Task: estimate the r2SCAN result for the (021) surface of Ag2S (Cmcm) (remark: perhaps lowered by a distortion).
Answer: specific surface energy 0.31 J/m²

Task: estimate the r2SCAN result for wurtzite HgSe(10-10) surface (P6_3mc, no. 186).
Answer: specific surface energy 0.16 J/m²

Q: What does r²SCAN+rVV10 give for the (20-1) surface of Be2Sn2As3P (C2)?
A: The specific surface energy is 1.06 J/m².

Task: estimate the r²SCAN+U result for monoclinic FeMnGdSrO6(112) surface (P2_1, no. 4) (remark: may be polar).
Answer: specific surface energy 1.39 J/m²

Task: estimate the r²SCAN+rVV10 result for monoclinic MnS2C2N2(112) surface (C2/m, no. 12).
Answer: specific surface energy 0.19 J/m²

Task: estimate the r2SCAN result for a (010) slab of orthorhombic Mn6CoGe (manganese cobalt germanide) (Amm2, no. 38).
Answer: specific surface energy 1.64 J/m²

Task: estimate the r2SCAN result for monoclinic Co-Ni compound Co4Ni(20-1) surface (P2_1/m, no. 11).
Answer: specific surface energy 2.40 J/m²

Q: What does r2SCAN give for trigonal V2Sc5BeLiN8(0001) surface (P3m1, no. 156)?
A: The specific surface energy is 0.75 J/m².